Computed values

the gas-phase dissociative ionization e⁻ + LaCl3(NCMe) → LaCl3⁺ + MeCN + 2 e⁻ (NCMe: acetonitrile) was studied in PBE0-D3(BJ)//ωB97X-D3(BJ) (remark: not checked against measurements), where its minimum energy thermochemically required for the reaction at 0 K equals 11.08 eV.
the gas-phase ion-pair formation e⁻ + SiMeCl → SiCl⁺ + CH3⁻ + e⁻ was studied in ωB97M-V//ωB97X-D3(BJ) (remark: not checked against measurements), where its minimum energy thermochemically required for the reaction at 0 K equals 10.27 eV.
Within r²SCAN-D4//ωB97X-D3(BJ), the fragmentation of gaseous Mg(OAc)2 into Mg(OAc) and OAc⁻ upon electron capture (remark: not checked against measurements) is found to have a minimum energy thermochemically required for the reaction at 0 K of 2.30 eV.
Within B2GP-PLYP-D3(BJ)//ωB97X-D3(BJ), the gas-phase DEA channel PtCl(CO) + e⁻ → PtCl⁻ + CO (remark: not checked against measurements) is found to have a minimum energy thermochemically required for the reaction at 0 K of 0.40 eV.
the reaction InBr3(C2H4)(g) + e⁻ → InBr3⁺(g) + C2H4(g) + 2e⁻ was studied in B2GP-PLYP-D3(BJ)//ωB97X-D3(BJ) (remark: not checked against measurements), where its minimum energy thermochemically required for the reaction at 0 K equals 10.68 eV.
the gas-phase ion-pair formation e⁻ + EtCOOH → CH3CH2CO⁺ + OH⁻ + e⁻ (parent molecule: propionic acid) was studied in ωB97M-V//ωB97X-D3(BJ) (remark: not checked against measurements), where its minimum energy thermochemically required for the reaction at 0 K equals 9.68 eV.
the gas-phase dissociative electron attachment e⁻ + Fe(CO)3(SMe2) → Fe(CO)2(SMe2)⁻ + CO was studied in PBE0-D3(BJ)//ωB97X-D3(BJ) (remark: not checked against measurements; a ground state's spin is unsure), where its minimum energy thermochemically required for the reaction at 0 K equals 0.80 eV.
Within r²SCAN-D4//ωB97X-D3(BJ), the gas-phase dissociative ionization e⁻ + ZnCl2(PMe3) → ZnCl2 + PMe3⁺ + 2 e⁻ (remark: not checked against measurements) is found to have a minimum energy thermochemically required for the reaction at 0 K of 8.65 eV.
Within PBE0-D3(BJ)//ωB97X-D3(BJ), the gas-phase dissociative electron attachment e⁻ + TaH2F → TaHF⁻ + H (remark: not checked against measurements) is found to have a minimum energy thermochemically required for the reaction at 0 K of 2.26 eV.
the reaction GaCl2(AsH3)(g) + e⁻ → GaCl2⁺(g) + AsH3(g) + 2e⁻ was studied in PBE0-D3(BJ)//ωB97X-D3(BJ) (remark: not checked against measurements), where its minimum energy thermochemically required for the reaction at 0 K equals 8.58 eV.
the gas-phase dissociative ionization e⁻ + Fe(C4H6)(CO)2 → Fe(CO)2⁺ + 1,3-C4H6 + 2 e⁻ (ligand: butadiene) was studied in PBE0-D3(BJ)//ωB97X-D3(BJ) (remark: not checked against measurements; a ground state's spin is unsure), where its minimum energy thermochemically required for the reaction at 0 K equals 8.45 eV.
Within CCSD(T)//ωB97X-D3(BJ), the gas-phase dissociative electron attachment e⁻ + SiH3(CH2Ph) → SiH3⁻ + CH2Ph (remark: not checked against measurements) is found to have a minimum energy thermochemically required for the reaction at 0 K of 1.84 eV.